IrPt2PdSi4 [Pm]; LDA; DOS within ~0.2 eV of E_F: 0.224 states/eV per atom
InCd₂Sc₃ [P4/mmm]; HSE03; DOS within ~0.2 eV of E_F: 0.616 states/eV per atom
UAgSb2 [P4/nmm]; HSE06; DOS within ~0.2 eV of E_F: 0.311 states/eV per atom; spin polarization near the Fermi level: 46.42 %; largest local magnetic moment (spin contribution): 2.690 Bohr magnetons
RuNi [Pm-3m], on the lattice of NiFe; PBEsol; DOS within ~0.2 eV of E_F: 1.007 states/eV per atom; Fermi-surface average of v_F: 4.655 10⁵ m/s; largest local magnetic moment (spin contribution): 0.000 Bohr magnetons
1T-SiTe2 [P-3m1], +3% uniaxial strain along [11-20], other dimensions held; HSE06+D3(BJ) (remark: doubtful: the k-mesh, or the interpolation on it, may be too coarse); DOS within ~0.2 eV of E_F: 0.331 states/eV per atom; Fermi-surface average of v_F: 4.723 10⁵ m/s
Mo₂Al₂WC₅ [R3m]; SCAN+rVV10; DOS within ~0.2 eV of E_F: 0.353 states/eV per atom
GaAlAu₂Ba [Pmm2], +2.4% shear strain between [010] and [001]; SOGGA11; DOS within ~0.2 eV of E_F: 0.582 states/eV per atom
Co₅Ni₂Pt₂Ru [P4mm]; r2SCAN; DOS within ~0.2 eV of E_F: 0.865 states/eV per atom; spin polarization near the Fermi level: -58.44 %; largest local magnetic moment (spin contribution): 2.110 Bohr magnetons
In₂CuAg [P-6m2], on the lattice of PdCuIn2; PBEsol; DOS within ~0.2 eV of E_F: 0.298 states/eV per atom; Fermi-surface average of v_F: 10.05 10⁵ m/s
PtNp [Cmcm], +3% biaxial strain in the (001) plane; optB88-vdW+SOC; DOS within ~0.2 eV of E_F: 2.768 states/eV per atom; largest local magnetic moment (spin contribution): 3.236 Bohr magnetons; largest magnitude of the atomic orbital moment μ_L: 3.226 Bohr magnetons
NiCoRe₆ [P-6m2]; LDA (VWN); DOS within ~0.2 eV of E_F: 0.819 states/eV per atom
Sn₄SiC₃ [R3m]; BEEF-vdW; DOS within ~0.2 eV of E_F: 0.342 states/eV per atom
Co₂FeGe₄ [C2/m], +0.8% biaxial strain in the (001) plane; BEEF-vdW; DOS within ~0.2 eV of E_F: 0.511 states/eV per atom; spin polarization near the Fermi level: -22.03 %; largest local magnetic moment (spin contribution): 0.409 Bohr magnetons
WCo2 [C2/m], at 6 GPa; PBEsol; DOS within ~0.2 eV of E_F: 1.075 states/eV per atom
ZrSi2 [Cmcm]; r2SCAN; DOS within ~0.2 eV of E_F: 0.233 states/eV per atom; modulus of rigidity (Hill average): 99.87 GPa; VRH-averaged elastic modulus E: 238.5 GPa; VRH Poisson's ratio: 0.194; polycrystalline longitudinal sound velocity: 7.349 km/s; isotropic aggregate V_S: 4.528 km/s [experiment: Young's modulus 268 GPa (293 K), Poisson's ratio 0.22]
Ta2MoGe2Si4 [C222]; r2SCAN; DOS within ~0.2 eV of E_F: 0.215 states/eV per atom
CuY₃Mg₃Si₂ [P-62m]; PBEsol; DOS within ~0.2 eV of E_F: 0.304 states/eV per atom; modulus of rigidity (Hill average): 53.56 GPa; VRH-averaged elastic modulus E: 129.8 GPa; elastic constant C11: 136.6 GPa; elastic constant C12: 29.61 GPa; elastic constant C13: 57.11 GPa
Au7Cu [Fmmm]; HSE06; DOS within ~0.2 eV of E_F: 0.234 states/eV per atom
ordered Mo₃Sn₀.₅Ge₀.₅ [P4/mmm]; LDA; DOS within ~0.2 eV of E_F: 1.013 states/eV per atom
NbPd2 [Immm], +2.4% biaxial strain in the (001) plane, other dimensions held; LDA; DOS within ~0.2 eV of E_F: 0.667 states/eV per atom; Fermi-surface average of v_F: 5.052 10⁵ m/s
TiPd7 [Fm-3m], at 3 GPa; optPBE-vdW; DOS within ~0.2 eV of E_F: 1.102 states/eV per atom; modulus of rigidity (Hill average): 63.60 GPa; VRH-averaged elastic modulus E: 171.1 GPa; elastic constant C11: 230.0 GPa; elastic constant C12: 160.4 GPa; elastic constant C44: 95.15 GPa
AlPt₄Mg₃ [I4/mmm]; HSE06; DOS within ~0.2 eV of E_F: 0.182 states/eV per atom
SnFe₂Zr [Fm-3m], on the lattice of ZrRu2Sn; MS-B86bl; DOS within ~0.2 eV of E_F: 1.655 states/eV per atom; Fermi-surface average of v_F: 1.472 10⁵ m/s; spin polarization near the Fermi level: -74.43 %; largest local magnetic moment (spin contribution): 2.370 Bohr magnetons
GaNi₂RhSc₄ [R-3m], on the lattice of Sc4RhPd2Ga; vdW-DF3-opt2; DOS within ~0.2 eV of E_F: 0.669 states/eV per atom